First-principles data

- LiZnAs (F-43m), on the lattice of LiZnP: GGA-PBE effective mass of electrons 0.30 m₀
- WMo3Te8 (Imm2), at 3 GPa: rev-vdW-DF2 (remark: doubtful) effective mass of electrons 0.42 m₀
- arsenopyrite (iron arsenic sulfide): GGA-PBE effective mass of electrons 2.65 m₀
- 2H-silver indium oxide (P63/mmc), -3% biaxial strain in the (0001) plane: r²SCAN (remark: doubtful: the differences between the cells may be largely numerical noise or rounding) effective mass of electrons 0.30 m₀
- HfPtS4 (P2/m), +3% uniaxial strain along [100], other dimensions held: optB88-vdW effective mass of electrons 0.44 m₀
- BaAl2HfO6 (Imm2): GGA-PBE effective mass of electrons 1.47 m₀
- CaSrTi2O6 (Amm2), -1% biaxial strain in the (001) plane: GGA-PBEsol effective mass of electrons 0.62 m₀
- Sc3BN4 (Pm), at 9 GPa: r²SCAN effective mass of electrons 0.88 m₀